Simulation summary

formula & space group & method & remark & result \\
\hline
orthorhombic Fe2ZrO5 & Cmcm, orthorhombic & r2SCAN+U & - & mean phonon frequency (Fe) 247 cm-1; mean phonon frequency (Zr) 233 cm-1; mean phonon frequency (O) 426 cm-1 \\
triclinic In2CrF5 & P-1, triclinic & r2SCAN+U+rVV10 & without LO-TO splitting & highest zone-center phonon frequency 554 cm-1 \\